surface reaction MoO2Br2_ad → MoOBr2_ad + O_ad on Si-terminated Mo3Si(110) in the presence of 17.7 coadsorbed Mo per nm², 1.35 nm² cell; rev-vdW-DF2 (remark: this method missed its lab check on clean surfaces' barriers; the barrier may be too high, as the path starts above the reactants' lowest state; the clean surface's value is doubtful); energy of the transition state less that on the clean surface, both relative to the gas: -4.50 eV
HfSiO4 (space group I41/amd), point defect Y_{Hf}, net spin 1 μB at charge 0 and 0 μB at charge -1; HSE (remark: depends on the cell's size); mass-weighted displacement ΔQ between the charge states (0/-1): 3.52 amu^½ Å; largest displacement of an atom between the charge states (0/-1): 0.41 Å
diamond cubic Si (space group Fd-3m), Pt on Si's site next to S on Si's site, charge -1, spin 1/2, about Cs symmetry, nucleus: Si with 4 Si at 2.36 to 2.39 Å, 4.03 Å from the atom with the most spin, mean of 2 alike; HSE (remark: this charge is never the stable one); net spin on the atom (in its Voronoi cell): 0.017 electrons; net s spin on the atom (in its PAW sphere): 0.002 electrons; net p spin on the atom (in its PAW sphere): 0.006 electrons
OH-covered wurtzite ZnO(0001) with 5.6 bridging OH groups per nm², reaction O-In(acac)2* + H2O → O-In(OH)(acac)* + Hacac (co-reactant's ligand exchange; following O-H* + In(acac)3 → O-In(acac)2* + Hacac; the grafted In is bonded to one O and one OH of the surface), 1.08 nm² cell; r2SCAN+rVV10 (remark: this method missed its lab check on barriers; a lower path may exist; the polar slab has an unscreened field); activation barrier (from an intermediate): 1.03 eV; transition-state energy (relative to the separated reactants): -0.18 eV; reverse barrier (from an intermediate): 0.96 eV; overall barrier (largest rise from any state to a later one, desorption included): 2.06 eV
hydroxylated monoclinic HfO2(-111), with 2.3 terminal OH, 2.3 bridging OH and 2.3 H2O per nm², surface O atom (bonded to H and 3 Hf; donating an H bond to S; 1.3 Å below the adsorbate-free surface's top heavy atom) beside reacted H2S (split into SH (on Hf) and H (on O)), coverage 0.76 per nm²; HSE06 ΔSCF on r2SCAN+rVV10 geometries (remark: its lab check passed, but had no case like this; other products may be lower); core-level O 1s binding energy (from the vacuum level of the adsorbate-free surface, calibrated to one measured line): 536.14 eV; core-level O 1s binding-energy shift (relative to the substrate's own line): 1.41 eV
amorphous SiO2 with 4.1 F atoms/nm², N atom (bonded to 3 H, and to Si of the surface; donating an H bond to F) of intact adsorbed NH3, coverage 0.69 per nm²; PBEsol ΔSCF on r2SCAN+rVV10 geometries (remark: its lab check passed, but had no case like this; one small patch, and a learned potential made the glass; the surface is metastable, as it has a lower form); core-level N 1s binding energy (from the vacuum level of the adsorbate-free surface, calibrated to one measured line): 407.31 eV
bare NiO(100), etch step *OH + *OH → *O + H2O(g) (H2O forming from OH and a neighbouring OH; once the site has reacted with 2 HBr), 1.38 nm² cell; rev-vdW-DF2//r2SCAN+rVV10 (remark: not checked against measurements; includes a rearrangement after desorption; no Hubbard U; other bonds change too); desorption energy of the gaseous product: -0.33 eV
In segregated to the coincidence interface between Mo(110) and body-centered cubic Ta(110), one solute atom per 0.63 nm², matched at 9:8 surface cells, rotated by 19.5°, Ta strained by 1.1% and 1.1%; RPBE (remark: not checked against measurements; an idealized interface, with no sites tried inside the Ta; an atom of the conductor has entered the other material); segregation energy from a substitutional site in bulk Mo (negative if bound) (most stable site): 0.02 eV